DFT results

BaMg2Bi2 (Pnma)
functional: r²SCAN
formation energy from the elements: -0.75 eV per atom

La3Ti2Ge4N11 (P4bm)
functional: HSE06
formation energy from the elements: -0.90 eV per atom

LuCdF5 (P2_1/c)
functional: PBE0
formation energy from the elements: -3.41 eV per atom

sodium trisulfide (Cm)
functional: r²SCAN+rVV10
formation energy from the elements: -0.81 eV per atom
measured: Na2S3 (phase not stated): formation enthalpy = -103.4 kcal/mol (298 K)

Sc3ZrN4 (Pm-3m)
functional: r²SCAN
formation energy from the elements: -2.17 eV per atom

Sr2ThNb2WO12 (C2/c)
functional: r²SCAN
formation energy from the elements: -3.20 eV per atom

zinc-blende TiC (F-43m)
functional: HSE06
formation energy from the elements: -0.26 eV per atom
measured: TiC (Fm-3m): formation enthalpy = -0.9509 eV/atom (298 K)

Li6CaPb2Bi (Immm)
functional: r²SCAN
formation energy from the elements: -0.39 eV per atom

Zn4GaAl (P-6m2)
functional: r²SCAN
formation energy from the elements: 0.09 eV per atom

m-zirconium dioxide
functional: r²SCAN
formation energy from the elements: -3.74 eV per atom
measured: formation enthalpy = -263.04 kcal/mol (α, monoclinic, single crystal, 298.15 K)

CuC5O2N2H3Br (Pmc2_1)
functional: r²SCAN+rVV10
formation energy from the elements: -0.26 eV per atom

Nb6V3O11 (P-3m1)
functional: r²SCAN+U
formation energy from the elements: -2.42 eV per atom

ordered Hf0.25Zr0.75N (Pm-3m)
functional: r²SCAN
formation energy from the elements: -1.92 eV per atom

β-magnesium silver antimonide
functional: r²SCAN
formation energy from the elements: -0.24 eV per atom

BaMgSnBi (P4/nmm)
functional: r²SCAN+rVV10
formation energy from the elements: -0.66 eV per atom

calcium metaniobate (C2/m)
functional: r²SCAN
formation energy from the elements: -3.11 eV per atom
measured: CaNb2O6 (Pbcn): formation enthalpy = -2675.2 kJ/mol (298 K)

ErCl3 (C2/m)
functional: r²SCAN
formation energy from the elements: -2.63 eV per atom
measured: ErCl3 (γ): formation enthalpy = -231.8 kcal/mol, or -2.513 eV/atom (298 K)

CsAlSb4 (Pnma)
functional: r²SCAN+rVV10
formation energy from the elements: -0.34 eV per atom

ilmenite-type LiAsO3 (R-3)
functional: HSE06
formation energy from the elements: -1.62 eV per atom

Mn5Fe2H13 (R3)
functional: r²SCAN
formation energy from the elements: -0.05 eV per atom

La2YAlTe6 (Cmc2_1)
functional: r²SCAN+rVV10
formation energy from the elements: -1.46 eV per atom

stannous sulfate (Pnma)
functional: r²SCAN
formation energy from the elements: -1.46 eV per atom
measured: formation enthalpy = -887 kJ/mol (298.15 K)

Sc6RuSe2 (P-62m)
functional: GGA-PBEsol
formation energy from the elements: -0.89 eV per atom

Co2Fe5S8 (P-42m)
functional: r²SCAN
formation energy from the elements: -0.50 eV per atom

germanium diselenide (I4_1/a)
functional: HSE06+D3
formation energy from the elements: -0.26 eV per atom
measured: GeSe2 (phase not stated): formation enthalpy = -93.2 kJ/mol, or -0.32198 eV/atom (298.15 K)

CuNi8F24 (P1)
functional: r²SCAN
formation energy from the elements: -1.97 eV per atom

Bi4Ru3IrO14 (R-3m)
functional: r²SCAN
formation energy from the elements: -1.20 eV per atom

Al4SiCN4 (Cmc2_1)
functional: HSE06
formation energy from the elements: -1.24 eV per atom

Ru4ZnSi3 (P-4m2)
functional: r²SCAN
formation energy from the elements: -0.55 eV per atom

V2W3O12 (Pbcn)
functional: r²SCAN+U
formation energy from the elements: -2.27 eV per atom

CuHg3O4 (C2/c)
functional: r²SCAN+U
formation energy from the elements: -0.52 eV per atom

PbHf3O8 (P2)
functional: HSE06
formation energy from the elements: -2.88 eV per atom